Crystal & Symmetry & Case & Theory & Result \\
\hline
La3Li2Sn2 & Immm & - & vdW-DF & density of states within about 0.2 eV of the Fermi energy 0.996 states/eV per atom \\
B2 AlPd & No. 221 & +0.5% uniaxial strain along [111] & PBEsol & density of states within about 0.2 eV of the Fermi energy 0.317 states/eV per atom; avg. Fermi velocity v_F 10.41 10⁵ m/s; strain energy 0.202 meV per atom; axial stress under uniaxial loading (tensile positive) 1.129 GPa \\